At the r2SCAN level, SrCu2SiSe4 in I222 shows a formation energy of -0.85 eV per atom.